Q: What does DFT-PBEsol give for the (1 0 0) surface plane of Pb3SSeTe [No. 12] (13.0-Å-thick slab)?
A: The E_vac − E_CBM is 3.92 eV.

Task: estimate the r²SCAN+rVV10 result for PtTe [R-3m].
Answer: a-axis length 3.965 angstrom and c-axis lattice parameter 20.22 angstrom
Measurements on PtTe (R-3m) find a = 3.963, c = 19.983 Å (ZrCl type, monoclinic structure described in idealised rhombohedral symmetry, hexagonal axes).

Q: What does DFT-HSE06 give for the (1 0 0) surface plane of Al3Ga2Zn2 [No. 12] (11.4-Å-thick slab)?
A: The electronic density of states near the Fermi level (within about 0.2 eV) is 0.307 states/eV per atom.

Q: What does r²SCAN+rVV10 give for Ge8SSe3Te4 [Pm]?
A: The a-axis length is 8.401 angstrom, the lattice parameter b is 4.050 angstrom and the c-axis lattice parameter is 11.76 angstrom.

Task: estimate the DFT-HSE06 result for the (10-10) surface plane of Ga4Ge2Sc3 [No. 189] (5.9-Å-thick slab).
Answer: electronic density of states near the Fermi level (within about 0.2 eV) 0.372 states/eV per atom

Q: What does DFT-PBEsol give for the (1 0 1) surface plane of CrPt [No. 123] (10.8-Å-thick slab) (remark: not the ground state; doubtful)?
A: The electronic density of states near the Fermi level (within about 0.2 eV) is 1.072 states/eV per atom, the spin polarization P close to the Fermi level is 9.76 % and the largest single-site spin moment (m_max) is 2.554 μ_B.

Task: estimate the mBEEF result for Ga2Mg4N [No. 141] (remark: doubtful: it includes the strain energy of another functional's geometry).
Answer: formation energy per atom -0.43 eV per atom

Task: estimate the DFT (LDA) result for the (11-20) surface plane of KScSe2 [No. 164] (13.7-Å-thick slab).
Answer: computed electronic band gap 1.32 eV

Task: estimate the DFT-r2SCAN result for the (1 1 0) surface plane of IrNiY2 [No. 38] (8.4-Å-thick slab).
Answer: average nearest-neighbor distance 2.650 angstrom, separation of the film's two opposite outermost atomic planes 6.834 angstrom and shortest interatomic distance 2.478 angstrom

Q: What does MS-B86bl give for the (11-20) surface of Cs3RbNa2As2 [P3m1] (13.5 Å film) (remark: doubtful: it includes the strain energy of another functional's geometry)?
A: The surface energy is 0.20 J/m^2.

Q: What does PBEsol+DMFT give for C15 Fe2Hf [No. 227]?
A: The highest long-lived on-site d-electron moment in the paramagnetic (PM) phase is 0.958 μ_B and the largest equal-time local magnetic moment of any d shell is 2.030 μ_B.

Task: estimate the r²SCAN+rVV10 result for CSSc2 [No. 166].
Answer: electronic density of states near the Fermi level (within about 0.4 eV) 0.048 states/eV per atom

Task: estimate the DFT-PBEsol result for Pt4Si3Ti [No. 35] (remark: doubtful: the cells may differ in a second way, such as a distortion that only some of them made, so their differences needn't come from the stated change).
Answer: electronic density of states near the Fermi level (within about 0.4 eV) 0.413 states/eV per atom

Task: estimate the r²SCAN+D3(BJ) result for an atomically thin sheet of AuHS [No. 39] (1 ML).
Answer: energy of cleavage 0.39 J/m^2

Q: What does DFT-PBEsol give for Bi substituting for Se (next to 6 Pb) in Pb4SnS3Se2 [Cm] (1 in 6)?
A: The substitution energy is 2.17 eV.

Task: estimate the DFT-PBEsol result for V_Cr^{0} in AsCrSe [No. 29] (pure-element reservoirs, 24-atom supercell).
Answer: formation enthalpy 2.24 eV

Task: estimate the DFT-r2SCAN result for Ti_Sc in CuO4Ra2Sc [No. 123] (1 in every 4 substituted).
Answer: substitution energy 1.90 eV

Q: What does DFT-r2SCAN give for C_N in BeCa2N2 [No. 139] (1 in every 10 substituted)?
A: The substitution energy is 3.99 eV.

Task: estimate the DFT-r2SCAN result for a neutral Sn-on-Ge antisite (next to 1 Si and 3 Sn) in Sn3GeSi2 [Cm] (36-atom cell).
Answer: average outward displacement of the defect's nearest neighbors 0.132 angstrom and largest host-atom relaxation distance 0.135 angstrom

Task: estimate the AM05 result for Cr substituting for Mg in MgBi2O6 [P42/mnm] (1 in 4) (remark: doubtful: the moment doesn't fit the electron count, so bands are partly filled on this k-mesh).
Answer: total spin moment m_s of the cell 2.973 μ_B and largest single-site spin moment (m_max) 2.522 μ_B

Q: What does DFT-r2SCAN give for Rh_Ga^{0} in CsCl-type GaRh (periodic cell with 32 atoms)?
A: The average outward displacement of the defect's nearest neighbors is 0.082 angstrom and the largest host-atom relaxation distance is 0.094 angstrom.

Q: What does DFT-PBEsol give for the (11-20) surface plane of Cd2STe4Zn3 [No. 160] (8.6-Å-thick slab)?
A: The valence band maximum below the vacuum level is 5.38 eV.

Task: estimate the MS1 result for In2AlAs3 [P-3m1].
Answer: electronic density of states near the Fermi level (within about 0.2 eV) 0.468 states/eV per atom

Q: What does r²SCAN+D4 give for a sheet of Ga2Te5?
A: The valence band maximum below the vacuum level is 5.18 eV.